DFT results

the aqueous cleavage of the Si-O bond of SiF-O at a corner of the cage Si4O6, whose other corners bear H (a cluster model of SiO2) by OH⁻ (3 further explicit waters, etchant at 1 mol/L, associative path) was studied in ωB97M-V/SMD//B3LYP-D4 (remark: this method missed its lab check), where its G(reactant complex) − G(separated reactants) at 25 °C equals 37.3 kJ/mol, its Gibbs free energy of the first transition state (Si-O bond formation and H transfer) relative to the separated reactants at 25 °C equals 38.7 kJ/mol, its free energy ΔG of the reaction intermediate referenced to infinitely separated reactants (adduct, 25 °C) equals -70.0 kJ/mol, its relative free energy of TS2 at 25 °C (Si-O cleavage, separated reactants taken as zero) equals -64.2 kJ/mol and its product-complex free energy at 25 °C, referenced to the free reactants equals -124.7 kJ/mol. the breaking of the Ge-O bond in a cluster model of GeO₂, GeCl₂(OH)-OGeH₃, by aqueous H₂O₂ along a pathway that preserves the latter's O-O bond (3 further explicit waters, etchant at 1 mol/L, associative path) was studied in ωB97M-V/C-PCM//B3LYP-D4 (remark: this method missed its lab check), where its G(reactant complex) − G(separated reactants) at 25 °C equals 22.1 kJ/mol, its ΔG of the first intermediate (adduct) vs. separated reactants at 25 °C equals 42.1 kJ/mol, its Gibbs free energy of the second intermediate (adduct) relative to the separated reactants at 25 °C equals 32.8 kJ/mol, its Gibbs free energy of TS3 (Ge-O bond cleavage) relative to the separated reactants at 25 °C equals 51.3 kJ/mol and its product-complex free energy at 25 °C, referenced to the free reactants equals 35.8 kJ/mol. Within PBE0-D3(BJ)/SMD//B3LYP-D4, Al–N bond cleavage by aqueous HF in [Al(OH)₃–NH₂]⁻ (a cluster model of AlN in alkaline solution) (3 further explicit waters, etchant at 1 mol/L, a path on which the metal first binds the new group) (remark: this method missed its lab check; includes the metal's uptake of water; the metal may hold too few waters) is found to have a G(reactant complex) − G(separated reactants) at 25 °C of -68.0 kJ/mol, an activation free energy from the separated reactants to the first transition state (Al–F bond formation) at 25 °C of -58.8 kJ/mol, a ΔG(INT) relative to isolated reactants (bond unbroken, new metal-bound group other than H₂O, T = 25 °C) of -102.9 kJ/mol, a relative free energy of TS2 at 25 °C (Al-N cleavage, separated reactants taken as zero) of -91.9 kJ/mol and a product-complex free energy at 25 °C, referenced to the free reactants of -105.6 kJ/mol. the aqueous oxidation of the Si-Si bond of Si(OH)F-Si on an edge of a ten-atom cage cut from silicon and capped with H, as on a (100) face (a cluster model of silicon) by peracetic acid (3 further explicit waters, etchant at 1 mol/L, multistep oxidation) was studied in r2SCAN-D4/SMD//B3LYP-D4 (remark: this method missed its lab check), where its G(reactant complex) − G(separated reactants) at 25 °C equals 11.6 kJ/mol, its Gibbs free energy of the first transition state (Si-O bond formation and H transfer) relative to the separated reactants at 25 °C equals 38.2 kJ/mol, its free energy ΔG of the reaction intermediate referenced to infinitely separated reactants (adduct, 25 °C) equals 29.5 kJ/mol, its relative Gibbs energy of TS2 at 25 °C (forming Si-O, breaking Si-Si and O-O, transferring H, separated reactants = 0) equals 29.7 kJ/mol and its product-complex free energy at 25 °C, referenced to the free reactants equals -494.2 kJ/mol. Si–N bond scission in Si(CH₃)₃-NHSiH₃, a molecular model of SiCN, via acidic hydrolysis with H₃O⁺ in water (3 further explicit waters, etchant at 1 mol/L, associative path) was studied in ωB97M-V/C-PCM//B3LYP-D4 (remark: this method missed its lab check), where its G(reactant complex) − G(separated reactants) at 25 °C equals 1.3 kJ/mol, its activation free energy from the separated reactants to the first transition state (Si–O bond formation) at 25 °C equals 31.3 kJ/mol, its free energy ΔG of the reaction intermediate referenced to infinitely separated reactants (adduct, 25 °C) equals 25.1 kJ/mol and its product-complex free energy at 25 °C, referenced to the free reactants equals -34.6 kJ/mol. the aqueous-phase oxidation of Si(SiH₃)F₂-SiH₃ (a model cluster for silicon) by ClO⁻ at the Si-Si bond (3 further explicit waters, etchant at 1 mol/L, multistep oxidation) was studied in ωB97M-V/C-PCM//B3LYP-D4 (remark: this method missed its lab check), where its G(reactant complex) − G(separated reactants) at 25 °C equals 23.8 kJ/mol, its free energy ΔG of the reaction intermediate referenced to infinitely separated reactants (adduct, 25 °C) equals -17.2 kJ/mol, its Gibbs energy of the second transition state relative to the separated reactants (Si-O forms, Si-Si breaks and O-Cl breaks, 25 °C) equals 7.6 kJ/mol and its product-complex free energy at 25 °C, referenced to the free reactants equals -517.2 kJ/mol. Within ωB97M-V/C-PCM//B3LYP-D4, water attack facilitated by H₃PO₄(aq) on the SiN_x model cluster Si(NHSiH₃)F₂-NHSiH₃ with rupture of the Si–N bond (3 further explicit waters, etchant at 1 mol/L, associative path) (remark: this method missed its lab check) is found to have a G(reactant complex) − G(separated reactants) at 25 °C of 30.9 kJ/mol, an activation free energy from the separated reactants to the first transition state (Si–O bond formation) at 25 °C of 37.2 kJ/mol, a ΔG of the first intermediate (adduct) vs. separated reactants at 25 °C of 39.6 kJ/mol, a Gibbs free energy of TS2 (2 H transfers) relative to the separated reactants at 25 °C of 41.9 kJ/mol, a Gibbs free energy of the second intermediate (adduct) relative to the separated reactants at 25 °C of 7.5 kJ/mol and a ΔG‡ for H transfer via TS3 measured from the separated reactants at 25 °C of 53.8 kJ/mol. Within ωB97M-V/C-PCM//B3LYP-D4, the aqueous cleavage of the Si-O bond of Si(OSiH3)3-OSiH3 (a cluster model of SiO2) by OH⁻ (3 further explicit waters, etchant at 1 mol/L, associative path) (remark: this method missed its lab check) is found to have a G(reactant complex) − G(separated reactants) at 25 °C of 46.6 kJ/mol, an activation free energy from the separated reactants to the first transition state (Si–O bond formation) at 25 °C of 53.9 kJ/mol, a free energy ΔG of the reaction intermediate referenced to infinitely separated reactants (adduct, 25 °C) of 0.5 kJ/mol, a relative free energy of TS2 at 25 °C (Si-O cleavage, separated reactants taken as zero) of 24.8 kJ/mol and a product-complex free energy at 25 °C, referenced to the free reactants of -9.5 kJ/mol. Within r2SCAN-D4/SMD//B3LYP-D4, the aqueous cleavage of the Si-N bond of Si(NH2)2F-NHSiH3 (a cluster model of silicon nitride) by water (helped by acetic acid) (3 further explicit waters, etchant at 1 mol/L, associative path) (remark: this method missed its lab check) is found to have a G(reactant complex) − G(separated reactants) at 25 °C of 9.6 kJ/mol, an activation free energy from the separated reactants to the first transition state (Si–O bond formation) at 25 °C of 23.8 kJ/mol, a ΔG of the first intermediate (adduct) vs. separated reactants at 25 °C of -8.0 kJ/mol, a Gibbs free energy of the second intermediate (adduct) relative to the separated reactants at 25 °C of -34.2 kJ/mol, a ΔG‡ for H transfer via TS3 measured from the separated reactants at 25 °C of -18.1 kJ/mol and a ΔG(separated reactants → adduct IM3) at 25 °C of -32.8 kJ/mol. the silicon nitride wet-etch step in which H2O cleaves the Si-N bond of the model cluster Si(NH₂)₂(OH)-NHSiH₃ in aqueous solution (3 further explicit waters, in pure water, associative path) was studied in PBE0-D3(BJ)/SMD//B3LYP-D4 (remark: this method missed its lab check), where its G(reactant complex) − G(separated reactants) at 25 °C equals 14.1 kJ/mol, its activation free energy from the separated reactants to the first transition state (Si–O bond formation) at 25 °C equals 59.3 kJ/mol, its ΔG of the first intermediate (adduct) vs. separated reactants at 25 °C equals 54.4 kJ/mol, its Gibbs free energy of the second intermediate (adduct) relative to the separated reactants at 25 °C equals -6.3 kJ/mol, its ΔG‡ for H transfer via TS3 measured from the separated reactants at 25 °C equals 22.3 kJ/mol and its ΔG(separated reactants → adduct IM3) at 25 °C equals 23.3 kJ/mol. Within r2SCAN-D4/SMD//B3LYP-D4, W-O bond breaking by H₂PO₄⁻(aq) in WO₃ modeled as a WO₂(OH)-OWO₂OH cluster (3 further explicit waters, etchant at 1 mol/L, a path on which the metal first binds the new group) (remark: this method missed its lab check; includes the metal's uptake of water; the metal may hold too few waters; forms with a further bridge, which can be much lower, were left out) is found to have a G(reactant complex) − G(separated reactants) at 25 °C of -52.2 kJ/mol, a ΔG(INT) relative to isolated reactants (bond unbroken, new metal-bound group other than H₂O, T = 25 °C) of -81.5 kJ/mol, a relative free energy of TS2 at 25 °C (W-O cleavage, separated reactants taken as zero) of -38.7 kJ/mol and a product-complex free energy at 25 °C, referenced to the free reactants of -45.7 kJ/mol. Within ωB97M-V/SMD//B3LYP-D4, the aqueous cleavage of the As-O bond of As(OH)2-OAs(OH)2 (a cluster model of the native oxide of a III-V compound of As) by HF with H3O⁺ (3 further explicit waters, etchant at 1 mol/L, its parts already together, direct path with no adduct) (remark: this method missed its lab check) is found to have a G(reactant complex) − G(separated reactants) at 25 °C of 16.6 kJ/mol, a free energy of activation for As–F bond formation with As–O bond cleavage and 2 hydrogen transfers at 25 °C, measured from the isolated reactants of 51.2 kJ/mol and a product-complex free energy at 25 °C, referenced to the free reactants of -1.6 kJ/mol.